Simulation summary

Sn3Si5 in P3m1, Al substituting for Sn (next to 3 Si and 1 Sn), 8.33% Al
functional: DFT-r2SCAN
lattice constant a: 4.065 Å
lattice constant c: 13.83 Å
mean distance from the doped site to its 4 nearest neighbours: 2.473 Å
change in volume per atom: -1.274 %

yttrium bismuth oxide Y2BiO2 in I4/mmm, No. 139, substitutional hafnium impurity at the yttrium site (Hf_Y), with 10% hafnium
functional: DFT-r2SCAN
lattice constant a: 3.857 Å
lattice constant c: 13.18 Å
mean distance from the doped site to its 4 nearest neighbours: 2.063 Å
change in volume per atom: -2.932 %

Si2GeSn in Imm2, No. 44
functional: DFT-r2SCAN
lattice constant a: 4.072 Å
lattice constant b: 13.44 Å
lattice constant c: 7.068 Å

hexagonal Mg3BN3, substitutional tellurium impurity at the boron site (Te_B), site fraction 1/6
functional: DFT-HSE06
lattice constant a: 3.561 Å
lattice constant c: 16.33 Å
mean distance from the doped site to its 2 nearest neighbours: 1.938 Å
change in volume per atom: 3.444 %

niobium chromium selenide NbCr2Se6 in C2/m, No. 12
functional: r2SCAN+rVV10
lattice constant a: 13.40 Å
lattice constant b: 3.541 Å
lattice constant c: 8.424 Å

nickel phosphide Ni3P in P1, No. 1, substitutional sulfur impurity at the phosphorus site (S_P), site fraction 1/8
functional: DFT-r2SCAN
lattice constant a: 4.330 Å
lattice constant b: 6.638 Å
lattice constant c: 6.642 Å
mean distance from the doped site to its 9 nearest neighbours: 2.286 Å
change in volume per atom: 0.243 %

PdNi3B2 in Fmm2
functional: DFT-r2SCAN
lattice constant a: 4.394 Å
lattice constant b: 7.211 Å
lattice constant c: 7.120 Å
density: 8.953 g/cm³
mean distance to the nearest neighbour: 2.143 Å
mean distance from Pd to its 15 nearest neighbours: 2.534 Å

VNICl3 in P-1
functional: HSE06+D3
lattice constant a: 5.962 Å
lattice constant b: 7.581 Å
lattice constant c: 8.498 Å
density: 3.022 g/cm³
mean distance to the nearest neighbour: 2.008 Å
mean spacing of the layers: 7.625 Å

ScPd in Pm-3m, Ag substituting for Pd, 6.25% Ag
functional: DFT-r2SCAN
lattice constant a: 3.302 Å
mean distance from the doped site to its 8 nearest neighbours: 2.899 Å
change in volume per atom: 0.851 %

iron boride Fe2B in I4/mcm, No. 140, substitutional palladium impurity at the iron site (Pd_Fe), site fraction 1/16
functional: DFT-PBEsol
lattice constant a: 5.020 Å
lattice constant c: 4.208 Å
mean distance from the doped site to its 15 nearest neighbours: 2.518 Å
change in volume per atom: 2.759 %

Ga3P2Sb in Cm, No. 8
functional: DFT-r2SCAN
lattice constant a: 14.92 Å
lattice constant b: 3.999 Å
lattice constant c: 9.556 Å
density: 4.758 g/cm³
mean distance to the nearest neighbour: 2.407 Å
β of the conventional cell: 105.9 °

CoPt4Ni3 in C2/m
functional: DFT-r2SCAN
lattice constant a: 8.635 Å
lattice constant b: 2.701 Å
lattice constant c: 9.354 Å

hafnium niobium aluminum carbide Hf4Nb2Al3C3 in C2/c, No. 15
functional: DFT-r2SCAN
lattice constant a: 9.629 Å
lattice constant b: 5.562 Å
lattice constant c: 14.50 Å

Ba3Tm2O5Cl2 in I4/mmm, Br substituting for Cl, 1 in 4
functional: DFT-PBEsol
lattice constant a: 4.340 Å
lattice constant c: 24.86 Å
mean distance from the doped site to its 14 nearest neighbours: 3.492 Å
change in volume per atom: 1.233 %

Cr3Fe3GeAs2 in P31m, No. 157, substitutional manganese impurity at the iron site (Mn_Fe), site fraction 1/9
functional: DFT-PBEsol
remark: doubtful
lattice constant a: 5.899 Å
lattice constant c: 3.679 Å
mean distance from the doped site to its 12 nearest neighbours: 2.581 Å
change in volume per atom: 0.343 %

Sc2VNi9 intermetallic in P4/mmm, No. 123, substitutional niobium impurity at the vanadium site (Nb_V), site fraction 1/4
functional: DFT-r2SCAN
lattice constant a: 3.624 Å
lattice constant c: 10.91 Å
mean distance from the doped site to its 12 nearest neighbours: 2.541 Å
change in volume per atom: 0.884 %

La4GeSb in P2_1/m, No. 11
functional: DFT-r2SCAN
lattice constant a: 6.940 Å
lattice constant b: 6.618 Å
lattice constant c: 9.068 Å
density: 6.321 g/cm³
mean distance to the nearest neighbour: 3.107 Å
β of the conventional cell: 108.9 °

copper mercury fluoride CuHgF5 in P-1, No. 2, substitutional cadmium impurity at the mercury site (Cd_Hg), site fraction 1/4
functional: DFT-PBEsol
lattice constant a: 3.784 Å
lattice constant b: 5.328 Å
lattice constant c: 5.467 Å
mean distance from the doped site to its 6 nearest neighbours: 2.230 Å
change in volume per atom: -0.897 %

potassium iron oxide K6Fe2O5 in Cm, No. 8, substitutional sulfur impurity at the oxygen site (S_O) (site 2 of 3), site fraction 1/10
functional: DFT-HSE06
lattice constant a: 6.941 Å
lattice constant b: 11.80 Å
lattice constant c: 6.827 Å
mean distance from the doped site to its nearest neighbour: 2.266 Å
change in volume per atom: 5.925 %

lithium cadmium indium selenide LiCdInSe3 in Cm, No. 8
functional: DFT-r2SCAN
lattice constant a: 14.10 Å
lattice constant b: 4.235 Å
lattice constant c: 6.020 Å

LaGa6Al intermetallic in P4/mmm, No. 123
functional: DFT-PBEsol
lattice constant a: 4.642 Å
lattice constant c: 7.279 Å

nickel copper oxide Ni3CuO in Pm-3m, No. 221, substitutional silver impurity at the copper site (Ag_Cu), site fraction 1/8
functional: DFT-r2SCAN
lattice constant a: 3.746 Å
mean distance from the doped site to its 12 nearest neighbours: 2.702 Å
change in volume per atom: 0.942 %

InSb2O4Br in P4/mmm
functional: DFT-r2SCAN
lattice constant a: 3.737 Å
lattice constant c: 9.077 Å

HfMoCN in P31m, W substituting for Mo (3-fold site), 1 in 9
functional: DFT-r2SCAN
lattice constant a: 5.290 Å
lattice constant c: 5.912 Å
mean distance from the doped site to its 3 nearest neighbours: 1.979 Å
change in volume per atom: 0.110 %